Task: estimate the ωB97M-V//PBE0-D3(BJ) result for the gas-phase reaction Ta(NMe2)5 → TaH(NMe2)4 + MeN=CH2 (remark: not checked against measurements).
Answer: enthalpy change of the reaction at 298 K 156.7 kJ mol⁻¹, free energy change ΔG for the reaction at 298 K, 1 bar 98 kJ mol⁻¹, free energy change ΔG for the reaction at 500 K, 1 bar 59 kJ mol⁻¹ and free energy change ΔG for the reaction at 700 K, 1 bar 21 kJ mol⁻¹

Q: What does r²SCAN-D4//ωB97X-D3(BJ) give for the abstraction reaction CuCl(g) + SiCl$_{3}$(g) → Cu(g) + SiCl$_{4}$(g) (remark: the same calculation in ωB97M-V missed its lab check on transition metals' reaction enthalpies)?
A: The ΔH of reaction at 298 K is -79.6 kJ mol⁻¹.

Q: What does PBE0-D3(BJ) give for the gas-phase reaction Sc(MeCp)3 → Sc(MeCp)2 + MeCp (remark: not checked against measurements)?
A: The molar reaction enthalpy at 298 K is 280.1 kJ mol⁻¹ and the reaction entropy ΔS at T = 298 K and p = 1 bar is 211 J/(mol K).

Task: estimate the CCSD(T)//ωB97X-D3(BJ) result for the gas-phase oxidative addition PtCl2(CO) + H2 → PtH2Cl2(CO) (remark: the same calculation in ωB97M-V missed its lab check on transition metals' reaction enthalpies; a species has a lower, rearranged form).
Answer: ΔH of reaction at 298 K -18.1 kJ mol⁻¹

Q: What does ωB97M(2)//PBE0-D3(BJ) give for the gas-phase reaction ZrF4 + H2S → ZrF3(SH) + HF (remark: not checked against measurements)?
A: The enthalpy change of the reaction at 298 K is 94.1 kJ mol⁻¹.

Q: What does r²SCAN-D4//PBE0-D3(BJ) give for the gas-phase reaction cyclo[C(CH3)CH2CH2CH2CH2CH] → cyclo[C(CH3)CH2CH2CH2CHCH] + H (remark: not checked against measurements)?
A: The molar reaction enthalpy at 298 K is 319.2 kJ mol⁻¹.

Task: estimate the PBE0-D3(BJ)//ωB97X-D3(BJ) result for the gas-phase ligand-exchange reaction Si(OCH$_{3}$)$_{4}$ + Si$_{2}$H$_{6}$ → SiH(OCH$_{3}$)$_{3}$ + CH$_{3}$OSiH$_{2}$SiH$_{3}$ (remark: not checked against measurements).
Answer: ΔH of reaction at 298 K 42.2 kJ mol⁻¹

Q: What does r²SCAN-D4//ωB97X-D3(BJ) give for the gas-phase reaction MoOF4 + cyclo[OSiH2OSiH2OSiH2OSiH2] → MoO(OSiH2OSiH2OSiH2OSiH2F)F3 (second reactant: a molecular model of a siloxane ring of four Si; surface modeled: silica) (remark: not checked against measurements; the new group bends back onto the metal, which a surface may not allow)?
A: The ΔH of reaction at 298 K is -65.8 kJ mol⁻¹.

Task: estimate the PBE0-D3(BJ)//ωB97X-D3(BJ) result for the gas-phase abstraction Ru(dmbd)(CO)3 + OH → Ru(CH3C(CH2)C(CH2)CH2)(CO)3 + H2O (dmbd: 2,3-dimethylbutadiene) (remark: the same calculation in ωB97M-V missed its lab check on transition metals' reaction enthalpies).
Answer: ΔH of reaction at 298 K -102.4 kJ mol⁻¹

Q: What does ωB97M-V//PBE0-D3(BJ) give for the gas-phase reaction GeI4 + H2S → GeI3(SH) + HI (remark: not checked against measurements)?
A: The enthalpy change of the reaction at 298 K is 30.2 kJ mol⁻¹, the free energy change ΔG for the reaction at 298 K, 1 bar is 24 kJ mol⁻¹, the free energy change ΔG for the reaction at 500 K, 1 bar is 19 kJ mol⁻¹ and the free energy change ΔG for the reaction at 700 K, 1 bar is 13 kJ mol⁻¹.

Task: estimate the PW6B95-D3(BJ)//ωB97X-D3(BJ) result for the gas-phase addition of NH$_{3}$ to MoOCl$_{4}$ to form Mo(NH$_{2}$)(OH)Cl$_{4}$ (remark: not checked against measurements).
Answer: ΔH of reaction at 298 K 68.5 kJ mol⁻¹

Task: estimate the PW6B95-D3(BJ)//ωB97X-D3(BJ) result for the gas-phase reaction Si(CH3)3(N(CH3)2) + Si(OH)(CH3)(OSiH3)2 → Si(CH3)(OSiH3)2(OSi(CH3)3) + HN(CH3)2 (second reactant: a molecular model of a silanol beside a methyl; surface modeled: a low-k organosilicate) (remark: not checked against measurements).
Answer: ΔH of reaction at 298 K -82.1 kJ mol⁻¹

Task: estimate the r²SCAN-D4//ωB97X-D3(BJ) result for Pt(CH3)2(CO)2 + AlCl3 → Pt(CH3)Cl(CO)2 + Al(CH3)Cl2 (gas-phase ligand exchange) (remark: not checked against measurements).
Answer: ΔH of reaction at 298 K 37.4 kJ mol⁻¹

Task: estimate the r²SCAN-D4//ωB97X-D3(BJ) result for the gas-phase abstraction Ir(EtCp)(chd) + H → Ir(cyclo[C(CHCH3)CHCHCHCH])(chd) + H2 (chd: 1,3-cyclohexadiene) (remark: the same calculation in ωB97M-V missed its lab check on transition metals' reaction enthalpies).
Answer: ΔH of reaction at 298 K -79.5 kJ mol⁻¹

Task: estimate the optB88-vdW//PBE0-D3(BJ) result for the gas-phase reaction Rh(acac)(cod) → Rh(cod) + acac (acac: acetylacetonate, cod: 1,5-cyclooctadiene) (remark: not checked against measurements).
Answer: molar reaction enthalpy at 298 K 421.0 kJ mol⁻¹

Q: What does ωB97M-V//ωB97X-D3(BJ) give for the gas-phase abstraction Co(acac)2 + H → Co(CH3C(O)CHC(CH2)O)(acac) + H2 (acac: acetylacetonate) (remark: this method missed its lab check on transition metals' reaction enthalpies)?
A: The ΔH of reaction at 298 K is -37.1 kJ mol⁻¹, the Gibbs free energy of the products relative to the reactants at 100 °C and 1 bar is -44.8 kJ mol⁻¹, the Gibbs free energy of the products relative to the reactants at 200 °C and 1 bar is -47.3 kJ mol⁻¹, the Gibbs free energy of the products relative to the reactants at 300 °C and 1 bar is -50.0 kJ mol⁻¹ and the Gibbs free energy of the products relative to the reactants at 400 °C and 1 bar is -52.8 kJ mol⁻¹.

Q: What does PW6B95-D3(BJ)//ωB97X-D3(BJ) give for the gas-phase ligand exchange Al(CH3CH(CH3)O)(CH3)2 + AlCl3 → Al(CH3CH(CH3)O)(CH3)Cl + Al(CH3)Cl2 (remark: not checked against measurements)?
A: The ΔH of reaction at 298 K is -31.0 kJ mol⁻¹.

Q: What does ωB97M-V//ωB97X-D3(BJ) give for the gas-phase oxidative addition of SiH$_{2}$Cl$_{2}$ to Rh(CH$_{2}$CHCH$_{2}$)(CO) to form RhH(CH$_{2}$CHCH$_{2}$)(SiHCl$_{2}$)(CO) (remark: this method missed its lab check on transition metals' reaction enthalpies; the bond is only partly broken in the product)?
A: The ΔH of reaction at 298 K is -154.0 kJ mol⁻¹, the Gibbs free energy of the products relative to the reactants at 100 °C and 1 bar is -87.0 kJ mol⁻¹, the Gibbs free energy of the products relative to the reactants at 200 °C and 1 bar is -68.4 kJ mol⁻¹, the Gibbs free energy of the products relative to the reactants at 300 °C and 1 bar is -50.0 kJ mol⁻¹ and the Gibbs free energy of the products relative to the reactants at 400 °C and 1 bar is -31.7 kJ mol⁻¹.

Task: estimate the r²SCAN-D4//ωB97X-D3(BJ) result for the gas-phase oxidative addition of Si$_{2}$H$_{6}$ to Ru(CO)$_{3}$ to form Ru(SiH$_{3}$)$_{2}$(CO)$_{3}$ (remark: the same calculation in ωB97M-V missed its lab check on transition metals' reaction enthalpies).
Answer: ΔH of reaction at 298 K -197.4 kJ mol⁻¹

Task: estimate the rev-vdW-DF2//PBE0-D3(BJ) result for the gas-phase reaction CH2CCHCCH → CHCCHCCH + H (remark: not checked against measurements).
Answer: molar reaction enthalpy at 298 K 355.0 kJ mol⁻¹

Q: What does ωB97M(2)//PBE0-D3(BJ) give for the gas-phase reaction Rh(allyl)(cod) + NH3 → Rh(NH2)(cod) + propene (cod: 1,5-cyclooctadiene) (remark: not checked against measurements)?
A: The enthalpy change of the reaction at 298 K is 122.6 kJ mol⁻¹.

Q: What does CCSD(T)//PBE0-D3(BJ) give for the gas-phase reaction RuO2 → RuO + O (remark: not checked against measurements; a large T1 diagnostic; spin-orbit coupling is treated only roughly)?
A: The molar reaction enthalpy at 298 K is 532.2 kJ mol⁻¹.

Task: estimate the ωB97M(2)//PBE0-D3(BJ) result for the gas-phase reaction CH3CHCCCH2 → CH2CCCCH2 + H2 (remark: not checked against measurements).
Answer: molar reaction enthalpy at 298 K 164.3 kJ mol⁻¹

Task: estimate the ωB97M-V//PBE0-D3(BJ) result for the gas-phase reaction YCp3 + H2O → YCp2(OH) + CpH (remark: not checked against measurements).
Answer: enthalpy change of the reaction at 298 K 24.3 kJ mol⁻¹, free energy change ΔG for the reaction at 298 K, 1 bar 3 kJ mol⁻¹, free energy change ΔG for the reaction at 500 K, 1 bar -11 kJ mol⁻¹ and free energy change ΔG for the reaction at 700 K, 1 bar -26 kJ mol⁻¹